Al(iPr-amd)Cl₂ adsorbed on the aluminum-terminated Ni₂Al₃(101̄1) slab, iPr-amd: N,N'-diisopropylacetamidinate
functional: r2SCAN+rVV10//rev-vdW-DF2
remark: the same calculation in rev-vdW-DF2 missed its lab check on binding energies; some starts fell apart, so it may be short-lived
harmonic Gibbs free energy of adsorption at 10 Pa and 200 °C: -0.17 eV
harmonic Gibbs free energy of adsorption at 10 Pa and 300 °C: 0.17 eV
harmonic Gibbs free energy of adsorption at 10 Pa and 400 °C: 0.52 eV

CoI₂* on Co/Si-terminated CoSi₂(110)
functional: r2SCAN+rVV10//rev-vdW-DF2
remark: the same calculation in rev-vdW-DF2 missed its lab check on binding energies
harmonic Gibbs free energy of adsorption at 10 Pa and 200 °C: -2.02 eV
harmonic Gibbs free energy of adsorption at 10 Pa and 300 °C: -1.74 eV
harmonic Gibbs free energy of adsorption at 10 Pa and 400 °C: -1.46 eV

adsorbed cyclo[C(CH₃)(SiI₃)CHCHCHCH] on Si-terminated ZrSi₂(021) (lattice setting c < a < b)
functional: optB88-vdW//rev-vdW-DF2
remark: the same calculation in rev-vdW-DF2 missed its lab check on binding energies
harmonic Gibbs free energy of adsorption at 10 Pa and 200 °C: 0.25 eV
harmonic Gibbs free energy of adsorption at 10 Pa and 300 °C: 0.58 eV
harmonic Gibbs free energy of adsorption at 10 Pa and 400 °C: 0.90 eV

CH₂NH* on Al/Cu-terminated θ-CuAl₂(101)
functional: r2SCAN+rVV10//rev-vdW-DF2
remark: the same calculation in rev-vdW-DF2 missed its lab check on binding energies
harmonic Gibbs free energy of adsorption at 10 Pa and 200 °C: -0.52 eV
harmonic Gibbs free energy of adsorption at 10 Pa and 300 °C: -0.25 eV
harmonic Gibbs free energy of adsorption at 10 Pa and 400 °C: 0.02 eV

Ti(C₆H₆)₂ adsorbed on the (131) surface of C54-phase TiSi₂ with mixed Si/Ti termination (lattice parameters a < b < c)
functional: r2SCAN+rVV10//rev-vdW-DF2
remark: the same calculation in rev-vdW-DF2 missed its lab check on binding energies
harmonic Gibbs free energy of adsorption at 10 Pa and 200 °C: -0.20 eV
harmonic Gibbs free energy of adsorption at 10 Pa and 300 °C: 0.06 eV
harmonic Gibbs free energy of adsorption at 10 Pa and 400 °C: 0.31 eV

Ni(dmap)2 adsorbed on Al-terminated NiAl(100), dmap: 1-dimethylamino-2-propoxide
functional: RPBE//rev-vdW-DF2
remark: the same calculation in rev-vdW-DF2 missed its lab check on binding energies; a bond is so stretched that an adsorbate may be little more than its pieces
harmonic Gibbs free energy of adsorption at 10 Pa and 200 °C: -2.10 eV
harmonic Gibbs free energy of adsorption at 10 Pa and 300 °C: -1.80 eV
harmonic Gibbs free energy of adsorption at 10 Pa and 400 °C: -1.51 eV

AlF₃* on Al/Ru-terminated RuAl(110)
functional: rev-vdW-DF2
remark: this method missed its lab check on binding energies
harmonic Gibbs free energy of adsorption at 10 Pa and 200 °C: -0.43 eV
harmonic Gibbs free energy of adsorption at 10 Pa and 300 °C: -0.19 eV
harmonic Gibbs free energy of adsorption at 10 Pa and 400 °C: 0.06 eV

CH₃C(CH₂)NH₂ on the (001) face of Al/Cu-terminated η2-CuAl in the b < c < a setting
functional: r2SCAN+rVV10//rev-vdW-DF2
remark: the same calculation in rev-vdW-DF2 missed its lab check on binding energies
harmonic Gibbs free energy of adsorption at 10 Pa and 200 °C: -0.61 eV
harmonic Gibbs free energy of adsorption at 10 Pa and 300 °C: -0.32 eV
harmonic Gibbs free energy of adsorption at 10 Pa and 400 °C: -0.02 eV

CpH/Ir(100)
functional: r2SCAN+rVV10//rev-vdW-DF2
remark: the same calculation in rev-vdW-DF2 missed its lab check on binding energies
harmonic Gibbs free energy of adsorption at 10 Pa and 200 °C: -2.02 eV
harmonic Gibbs free energy of adsorption at 10 Pa and 300 °C: -1.72 eV
harmonic Gibbs free energy of adsorption at 10 Pa and 400 °C: -1.43 eV

Al(CH₃)(N(CH₃)₂)2 adsorbed on the Al-terminated (110) surface of Al₃Ti
functional: optB88-vdW//rev-vdW-DF2
remark: the same calculation in rev-vdW-DF2 missed its lab check on binding energies
harmonic Gibbs free energy of adsorption at 10 Pa and 400 °C: -0.37 eV

CH₃CH₂CH₂CH₃(ads) on Rh(100)
functional: optB88-vdW//rev-vdW-DF2
remark: the same calculation in rev-vdW-DF2 missed its lab check on binding energies
harmonic Gibbs free energy of adsorption at 10 Pa and 200 °C: 0.44 eV
harmonic Gibbs free energy of adsorption at 10 Pa and 300 °C: 0.67 eV
harmonic Gibbs free energy of adsorption at 10 Pa and 400 °C: 0.90 eV

Al(Me-amd)(CH3)2 adsorbed on Al/Rh-terminated RhAl(110), Me-amd: N,N'-dimethylacetamidinate
functional: r2SCAN+rVV10//rev-vdW-DF2
remark: the same calculation in rev-vdW-DF2 missed its lab check on binding energies
harmonic Gibbs free energy of adsorption at 10 Pa and 200 °C: -0.22 eV
harmonic Gibbs free energy of adsorption at 10 Pa and 300 °C: 0.12 eV

molecularly adsorbed cyclohexa-1,3-diene on platinum (111), chd: 1,3-cyclohexadiene
functional: RPBE//rev-vdW-DF2
remark: the same calculation in rev-vdW-DF2 missed its lab check on binding energies
harmonic Gibbs free energy of adsorption at 10 Pa and 200 °C: 0.69 eV
harmonic Gibbs free energy of adsorption at 10 Pa and 300 °C: 0.99 eV
harmonic Gibbs free energy of adsorption at 10 Pa and 400 °C: 1.28 eV

Al(C₂H₅)₂Cl* on Al/Co-terminated CoAl(110)
functional: optB88-vdW//rev-vdW-DF2
remark: the same calculation in rev-vdW-DF2 missed its lab check on binding energies
harmonic Gibbs free energy of adsorption at 10 Pa and 300 °C: -0.16 eV
harmonic Gibbs free energy of adsorption at 10 Pa and 400 °C: 0.12 eV